Be2HgZn3Te6 [Cm, no. 8], neutral Te-site vacancy (site 1 of 6), 36-atom cell by HISS -> calculated maximum gap around the Fermi energy 2.271 eV, calculated electronic gap between occupied and empty levels 2.271 eV